Simulation summary

crystal  symmetry  functional  cell volume per atom [A^3/atom]
AsS2  P-3m1  r²SCAN+rVV10  20.0